Computed values

Q: What does RPBE on r²SCAN geometries give for Mo migration by the interstitial mechanism in ZrN in Fm-3m (remark: not checked against measurements)?
A: The 3D migration barrier is 1.40 eV and the formation energy of the highest transition state for Mo migration, referenced to bulk Mo is 10.69 eV.

Task: estimate the RPBE on r²SCAN geometries result for Co diffusing interstitially in zirconium (Zr) in P6₃/mmc (remark: not checked against measurements; a lower path may be missing; activation energies built on it missed their lab check).
Answer: energy barrier for migration parallel to [001] 0.35 eV and 3D migration barrier 0.36 eV

Task: estimate the DFT (r2SCAN) result for Ag migration by the vacancy mechanism in RuAl in Pm-3m (on Al's site, paired with a vacancy of Al) (remark: not checked against measurements; a structure wasn't relaxed in its final electronic state; a lower, disordered structure isn't counted; an upper bound; activation energies built on it missed their lab check).
Answer: 3D migration barrier 3.41 eV and peak energy of the highest impurity–vacancy exchange step, measured from the most strongly bound impurity–vacancy pair 0.83 eV

Q: What does DFT (r2SCAN) give for diffusion of the interstitial O in bulk θ-CuAl2 (remark: not checked against measurements)?
A: The Em is 1.36 eV.

Task: estimate the DFT (r2SCAN) result for H migration by the interstitial mechanism in MnP-type NiSi in Pnma (path: the lowest for long-range travel along one line) (remark: not checked against measurements).
Answer: migration energy 0.28 eV, migration volume ΔVm = ∂Em/∂P 1.7 Å3, biaxial strain sensitivity of the activation energy for migration, (001) plane, tension positive 20 meV/% and strain sensitivity of the diffusion (migration) barrier, ∂Em/∂ε, uniaxial stress along [100], tension positive 21 meV/%

Q: What does DFT-PBEsol give for the Ta adatom on Al/Ta-terminated D022 Al3Ta(112) (ideal cut) (remark: the same calculation in r2SCAN missed its lab check on pure metals' adatoms; its lowest form is Ta on Al's site plus Al adatom; a lower path may exist)?
A: The barrier height for migration along the [11-1] direction is 2.12 eV, the ΔEf + ΔEm for diffusive transport along [11-1], stoichiometric crystal at 300 °C is 3.83 eV, the Em along [11-1] (from the lowest metastable state on the path) is 0.56 eV, the diffusion barrier Em perpendicular to [11-1] is 2.13 eV, the diffusion activation energy Q = E_f + Em across [11-1], stoichiometric crystal at 300 °C is 3.84 eV and the energy barrier for migration transverse to [11-1] from the lowest metastable minimum on the path is 0.49 eV.

Q: What does DFT-PBEsol give for atomic Ni adsorbed on the Al-terminated (100) facet of NiAl (structure type CsCl) (most stable bulk-truncated termination) (remark: the same calculation in r2SCAN missed its lab check on pure metals' adatoms; this ideal face wouldn't be stable in equilibrium)?
A: The migration energy is 0.92 eV and the effective diffusion barrier, formation energy plus migration barrier, stoichiometric crystal at 300 °C is 1.28 eV.

Task: estimate the RPBE result for a missing Co atom (v_Co) in cobalt monosilicide (CoSi) in P2₁3 (remark: the same calculation in r2SCAN missed its lab check on diffusion in compounds).
Answer: migration energy 3.05 eV and activation enthalpy of diffusion, ΔHf + ΔHm, at stoichiometry and 300 °C 4.19 eV

Q: What does hybrid DFT (HSE06) give for Y migration by the vacancy mechanism in bixbyite In2O3 in Ia-3 (path: the lowest for long-range travel, on In's site, paired with a vacancy of In, charge -3) (remark: not checked against measurements)?
A: The migration energy is 2.43 eV.

Q: What does RPBE give for diffusion of the interstitial O along the Σ3 (111)[1-10] symmetric tilt grain boundary in CsCl-type IrAl (remark: not checked against measurements)?
A: The migration activation energy Ea,m parallel to [1-10] is 0.53 eV, the migration activation energy Ea,m parallel to [11-2] is 0.53 eV, the minimum migration barrier over directions, relative to the bulk value is 0.29 eV and the migration barrier in the easiest direction minus the bulk's, plus the segregation energy is -1.94 eV.

Q: What does PBEsol on r²SCAN geometries give for Ru diffusing interstitially in N2 Ta1 Ti1 in I4₁/amd (ordered phase of the alloy) (remark: not checked against measurements)?
A: The energy barrier for migration parallel to [010] is 0.69 eV, the 3D migration barrier is 0.76 eV and the formation energy of the highest transition state for Ru migration, referenced to bulk Ru is 9.11 eV.

Q: What does DFT-PBEsol give for P migration by the interstitial mechanism in alpha-quartz SiO2 in P3221 (path: the lowest for long-range travel along one line, charge -1) (remark: not checked against measurements)?
A: The migration energy is 1.16 eV.